Computed values

PBE run on ordered Hf0.5Zr0.5O2 (P-4m2, #115), under uniaxial strain of +2% in the [100] direction, other dimensions fixed finished: average nearest-neighbor distance = 2.082 Å, shortest Zr–neighbor distance in the first coordination shell = 2.074 Å, longest Zr bond length in the first coordination shell = 2.097 Å
r²SCAN run on platinum nickel silicide PtNiSi2 (Pmn21, #31), biaxially strained by +0.8% in the (100) plane finished: DOS within ~0.2 eV of E_F = 0.285 states/eV per atom
WC run on Si3Ge2Sn (P3m1, #156), biaxially strained by +0.5% in the (0001) plane finished: elastic strain energy = 0.591 meV atom⁻¹, mean in-plane stress σ_∥ (positive = tensile) = 0.817 GPa
SevenNet-l3i5 (machine-learned potential) run on AgLaTa2O7 (P4/mmm) finished: volume = 15 Å3/atom
PBE run on In2GaAl3P6 (P-4m2), -1% biaxial strain in the (110) plane finished: reciprocal of the direction-averaged inverse hole effective mass = 0.271 m₀
SevenNet-l3i5 (machine-learned potential) run on scandium bismuth aluminum oxide ScBi2AlO6 (R3, #146) (remark: without LO-TO splitting) finished: maximum zone-center phonon frequency (no LO-TO splitting) = 670 1/cm
SevenNet-0 (machine-learned potential) run on PtPdCo2 intermetallic (C2/m, #12) finished: shear modulus (VRH average) = 67.60 GPa, isotropic Young's modulus in the Voigt–Reuss–Hill (VRH) scheme = 180.7 GPa, ν (Hill average) = 0.336, longitudinal sound speed in the polycrystalline material = 4.609 km/s, transverse wave speed c_T in a polycrystalline solid = 2.289 km/s, elastic Debye temperature θ_D = 321.3 K
PET-MAD-S 1.6 (machine-learned potential) run on indium gallium arsenide In2Ga5As7 (Cm, #8), Cm-ordered, unlike-pair fraction 48% finished: formation enthalpy = -0.4 eV/atom
PBEsol run on Ta2Zr4CN5 (P3m1, #156) finished: DOS within ~0.4 eV of E_F = 0.440 states/eV per atom
PBEsol run on chromium titanium hafnium nitride CrTi2HfN4 (Pmmm, #47), biaxially strained by -2% in the (001) plane finished: volume = 9 Å3/atom
LDA run on CoZrP2 (P4/nmm), +3% uniaxial strain along [001] finished: DOS within ~0.2 eV of E_F = 0.603 states/eV per atom
r²SCAN run on LaYAlGaO6 (R3, #146), biaxially strained by -3% in the (0001) plane finished: electron band mass = 2.70 m₀